Computed values

At the r2SCAN meta-GGA level, monoclinic Ni7Sn3 (space group C2/m, no. 12) shows a bare Drude plasma energy of 3.78 eV, a lowest bare plasma energy over all polarisations of 3.04 eV, a lowest plasmon frequency of 16.15 eV, a negative of the ratio of the real to the imaginary part of the permittivity at 633 nm of 0.45, a solar absorptance of an opaque sample of 39 % and a visible light transmittance of a 10 nm film of 32 %.
At the r2SCAN meta-GGA level, orthorhombic AuPd2Sr3 (space group Cmmm, no. 65) shows a bare Drude plasma energy of 4.38 eV, a lowest bare plasma energy over all polarisations of 4.18 eV, a lowest plasmon frequency of 9.82 eV, a negative of the ratio of the real to the imaginary part of the permittivity at 633 nm of 0.35, a solar absorptance of an opaque sample of 44 % and a visible light transmittance of a 10 nm film of 36 %.
At the r2SCAN meta-GGA level, rhombohedral Ca2Ga2SrZn2 (space group R-3m, no. 166) shows a bare Drude plasma energy of 2.94 eV, a lowest bare plasma energy over all polarisations of 2.30 eV, a lowest plasmon frequency of 11.55 eV, a negative of the ratio of the real to the imaginary part of the permittivity at 633 nm of 0.31, a solar absorptance of an opaque sample of 46 % and a visible light transmittance of a 10 nm film of 27 %.
According to r2SCAN meta-GGA, cubic AuNi4Ta (space group F-43m, no. 216) has a bare Drude plasma energy of 2.89 eV, a lowest plasmon frequency of 10.34 eV, a negative of the ratio of the real to the imaginary part of the permittivity at 633 nm of 0.40, a solar absorptance of an opaque sample of 37 %, a visible light transmittance of a 10 nm film of 24 % and a mean interband ε″ (800–2500 nm) of 65.
According to r2SCAN meta-GGA, hexagonal Mg2Ni (space group P6222) has a bare Drude plasma energy of 4.05 eV, a lowest bare plasma energy over all polarisations of 3.67 eV, a negative of the ratio of the real to the imaginary part of the permittivity at 633 nm of 0.08, a solar absorptance of an opaque sample of 33 %, a visible light transmittance of a 10 nm film of 21 % and a mean interband ε″ (800–2500 nm) of 29.
According to r2SCAN meta-GGA, tetragonal TiVZn2 (space group P4/mmm, no. 123) has a bare Drude plasma energy of 3.16 eV, a lowest plasmon frequency of 15.30 eV, a solar absorptance of an opaque sample of 43 %, a visible light transmittance of a 10 nm film of 22 % and a mean interband ε″ (800–2500 nm) of 37.
At the r2SCAN meta-GGA level, Pd4Cu3Ge2 (space group C2/m) shows a bare Drude plasma energy of 6.05 eV, a lowest bare plasma energy over all polarisations of 4.42 eV, a lowest plasmon frequency of 13.78 eV, a negative of the ratio of the real to the imaginary part of the permittivity at 633 nm of 0.68, a solar absorptance of an opaque sample of 34 % and a visible light transmittance of a 10 nm film of 39 %.
At the r2SCAN meta-GGA level, tetragonal CoGa5Tm (space group P4/mmm, no. 123) shows a bare Drude plasma energy of 4.83 eV, a lowest bare plasma energy over all polarisations of 3.73 eV, a lowest plasmon frequency of 15.01 eV, a solar absorptance of an opaque sample of 41 %, a visible light transmittance of a 10 nm film of 16 % and a spectral extent of optical hyperbolicity of 0.00 eV.
At the r2SCAN meta-GGA level, tetragonal Ag4AuLi4 (space group I4/mmm, no. 139) shows a bare Drude plasma energy of 5.24 eV, a lowest bare plasma energy over all polarisations of 5.05 eV, a lowest plasmon frequency of 8.02 eV, a negative of the ratio of the real to the imaginary part of the permittivity at 633 nm of 2.9, a solar absorptance of an opaque sample of 17 % and a visible light transmittance of a 10 nm film of 47 %.
At the r2SCAN meta-GGA level, monoclinic Au2Ca8Rh (space group C2/m, no. 12) shows a bare Drude plasma energy of 2.97 eV, a lowest bare plasma energy over all polarisations of 2.71 eV, a lowest plasmon frequency of 9.53 eV, a negative of the ratio of the real to the imaginary part of the permittivity at 633 nm of 0.91, a solar absorptance of an opaque sample of 35 % and a visible light transmittance of a 10 nm film of 47 %.
At the r2SCAN meta-GGA level, tetragonal AlFe2Ni5 (space group I4/mmm, no. 139) shows a bare Drude plasma energy of 5.12 eV, a lowest bare plasma energy over all polarisations of 4.68 eV, a lowest plasmon frequency of 12.80 eV, a negative of the ratio of the real to the imaginary part of the permittivity at 633 nm of 0.26, a solar absorptance of an opaque sample of 34 % and a visible light transmittance of a 10 nm film of 19 %.
At the r2SCAN meta-GGA level, tetragonal Al4MgPt3Sr2 (space group P-4m2, no. 115) shows a bare Drude plasma energy of 4.65 eV, a lowest bare plasma energy over all polarisations of 3.09 eV, a lowest plasmon frequency of 13.84 eV, a negative of the ratio of the real to the imaginary part of the permittivity at 633 nm of 1.0, a solar absorptance of an opaque sample of 31 % and a visible light transmittance of a 10 nm film of 37 %.